Simulation summary

helium–arsenic neutral-atom pair in isolation, ΔE = E_pair − ΣE_atom, lowest electronic state identified; scalar-relativistic ωB97M-V (remark: not checked against measurements); interaction energy at a separation of 0.3 Å 553.9 eV; interaction energy at a separation of 0.35 Å 384.6 eV; interaction energy at a separation of 0.4 Å 279.3 eV; interaction energy at a separation of 0.45 Å 209.4 eV; interaction energy at a separation of 0.5 Å 159.8 eV; interaction energy at a separation of 0.6 Å 94.93 eV
strontium–ruthenium neutral-atom pair in isolation, ΔE = E_pair − ΣE_atom, lowest electronic state identified; scalar-relativistic Hartree-Fock (remark: not checked against measurements); interaction energy at a separation of 0.3 Å 10135.6 eV; interaction energy at a separation of 0.35 Å 6845.4 eV; interaction energy at a separation of 0.45 Å 3438.0 eV; interaction energy at a separation of 0.5 Å 2461.8 eV; interaction energy at a separation of 0.6 Å 1373.6 eV; interaction energy at a separation of 0.7 Å 828.0 eV
neon–nickel neutral-atom pair in isolation, ΔE = E_pair − ΣE_atom, lowest electronic state identified; scalar-relativistic LDA (remark: not checked against measurements); interaction energy at a separation of 1 Å 38.21 eV; interaction energy at a separation of 1.1 Å 22.12 eV; interaction energy at a separation of 1.2 Å 12.55 eV; interaction energy at a separation of 1.3 Å 6.977 eV; interaction energy at a separation of 1.4 Å 3.811 eV; interaction energy at a separation of 1.5 Å 2.062 eV
cesium–lutetium neutral-atom pair in isolation, ΔE = E_pair − ΣE_atom, lowest electronic state identified; scalar-relativistic Hartree-Fock (remark: not checked against measurements); interaction energy at a separation of 0.4 Å 8381.2 eV; interaction energy at a separation of 0.45 Å 5767.6 eV; interaction energy at a separation of 0.5 Å 4103.0 eV; interaction energy at a separation of 0.6 Å 2236.7 eV; interaction energy at a separation of 0.7 Å 1278.6 eV; interaction energy at a separation of 0.8 Å 761.7 eV
rubidium–indium neutral-atom pair in isolation, ΔE = E_pair − ΣE_atom, lowest electronic state identified; scalar-relativistic Hartree-Fock (remark: not checked against measurements); interaction energy at a separation of 1.3 Å 69.36 eV; interaction energy at a separation of 1.4 Å 48.95 eV; interaction energy at a separation of 1.5 Å 34.91 eV; interaction energy at a separation of 1.6 Å 25.13 eV; interaction energy at a separation of 1.8 Å 13.38 eV; interaction energy at a separation of 2 Å 7.362 eV
manganese–technetium neutral-atom pair in isolation, ΔE = E_pair − ΣE_atom, lowest electronic state identified; scalar-relativistic Hartree-Fock (remark: not checked against measurements); interaction energy at a separation of 0.25 Å 10938.5 eV; interaction energy at a separation of 0.3 Å 7130.5 eV; interaction energy at a separation of 0.35 Å 4765.2 eV; interaction energy at a separation of 0.4 Å 3326.4 eV; interaction energy at a separation of 0.45 Å 2383.6 eV; interaction energy at a separation of 0.5 Å 1745.4 eV
iron–gold neutral-atom pair in isolation, ΔE = E_pair − ΣE_atom, lowest electronic state identified; scalar-relativistic LDA (remark: not checked against measurements); interaction energy at a separation of 1.4 Å 22.68 eV; interaction energy at a separation of 1.5 Å 13.47 eV; interaction energy at a separation of 1.6 Å 7.279 eV; interaction energy at a separation of 1.8 Å 0.551 eV; interaction energy at a separation of 2 Å -2.071 eV; interaction energy at a separation of 2.2 Å -2.866 eV
system of two uncharged Ag atoms in free space, ΔE = E_pair − ΣE_atom, lowest electronic state identified; scalar-relativistic Hartree-Fock (remark: not checked against measurements); interaction energy at a separation of 0.35 Å 8624.6 eV; interaction energy at a separation of 0.4 Å 5927.6 eV; interaction energy at a separation of 0.45 Å 4263.8 eV; interaction energy at a separation of 0.5 Å 3165.1 eV; interaction energy at a separation of 0.6 Å 1809.8 eV; interaction energy at a separation of 0.7 Å 1032.2 eV